Q: What does rMS-RPBEl give for a Sb-for-Se substitution (3-fold site) in monoclinic V2Se3 (P2_1/m) (on 1 of 18 sublattice sites) (remark: doubtful: it includes the strain energy of another functional's geometry)?
A: The substitution energy is 1.6 eV.

Q: What does SG4 give for an Au-for-Ge substitution in triclinic Sr2GeAsSb (P-1) (on 1 of 6 sublattice sites) (remark: doubtful: it includes the strain energy of another functional's geometry)?
A: The substitution energy is -0.5 eV.